{"compound": "PtCu", "space_group": "I41/amd", "system": "(001) surface, 20.9 Å film", "method": "r2SCAN+SOC", "surface energy per unit area [J/m²]": 2.01}
{"compound": "TiMnO4", "space_group": "P2/c", "system": "(001) surface, 7.3 Å film", "method": "HISS", "remark": "not the ground state; doubtful: it includes the strain energy of another functional's geometry", "surface energy per unit area [J/m²]": 1.59}
{"compound": "ScAgGa (100)", "space_group": "No. 71", "system": "8.9 Å film", "method": "DFT-PBEsol", "surface energy per unit area [J/m²]": 1.49}
{"compound": "Y₃CTe (110)", "space_group": "No. 63", "system": "14.6 Å film", "method": "PET-MAD-S 1.6 (machine-learned potential)", "surface energy per unit area [J/m²]": 1.19}
{"compound": "V8N", "space_group": "P42/mnm", "system": "(100) surface, 12.9 Å film", "method": "r2SCAN+rVV10", "surface energy per unit area [J/m²]": 3.22}
{"compound": "iron carbodiimide (112̄0)", "space_group": "No. 194", "system": "7.6 Å film", "method": "DFT-PBEsol", "remark": "not the ground state", "surface energy per unit area [J/m²]": 0.52}
{"compound": "ULa₂O₆ (112̄0)", "space_group": "No. 164", "system": "5.9 Å film", "method": "DFT-r2SCAN", "surface energy per unit area [J/m²]": 0.80}
{"compound": "Sc₂ZrN₂ (112̄0)", "space_group": "No. 166", "system": "11.2 Å film", "method": "DFT-HSE06", "remark": "doubtful: it includes the strain energy of another functional's geometry", "surface energy per unit area [J/m²]": 2.13}
{"compound": "ordered ScP₀.₅As₀.₅ (112̄0)", "space_group": "No. 166", "system": "9.4 Å film", "method": "r2SCAN+D3(BJ)+SOC", "remark": "doubtful: it includes the strain energy of another functional's geometry", "surface energy per unit area [J/m²]": 1.85}
{"compound": "RbAuS₂ (100)", "space_group": "No. 63", "system": "8.5 Å film", "method": "DFT-r2SCAN", "surface energy per unit area [J/m²]": 0.19}
{"compound": "TaMoNiAl (110)", "space_group": "No. 216", "system": "4.3 Å film", "method": "DFT-r2SCAN", "surface energy per unit area [J/m²]": 2.13}
{"compound": "Hf₃Zn₂ (110)", "space_group": "No. 123", "system": "4.6 Å film", "method": "r2SCAN+SOC", "remark": "doubtful: it includes the strain energy of another functional's geometry", "surface energy per unit area [J/m²]": 1.90}
{"compound": "CoNi4Cu3", "space_group": "P3m1", "system": "(11-20) surface, 3.7 Å film", "method": "DFT-HSE06", "remark": "doubtful: it includes the strain energy of another functional's geometry", "surface energy per unit area [J/m²]": 1.59}
{"compound": "Ba₃LaO₄ (010)", "space_group": "No. 12", "system": "5.7 Å film", "method": "DFT-PBEsol", "surface energy per unit area [J/m²]": 0.89}
{"compound": "Cu2HfS3", "space_group": "P21/m", "system": "(100) surface, 12.1 Å film", "method": "SOGGA", "remark": "doubtful: it includes the strain energy of another functional's geometry", "surface energy per unit area [J/m²]": 0.30}
{"compound": "In₃Al₂P₃Sb₂ (010)", "space_group": "No. 8", "system": "8.4 Å film", "method": "PET-MAD-S 1.6 (machine-learned potential)", "surface energy per unit area [J/m²]": 0.60}